Sm-Ga compound Sm$_{9}$Ga$_{4}$ (I4/m), (110)-oriented surface, top layer Sm, then Sm and Ga and, on the other side, top layer Ga, then Sm and Sm | r2SCAN meta-GGA | mean surface energy: 1.13 J/m² | mean tensile surface stress averaged over directions: 1.2 N/m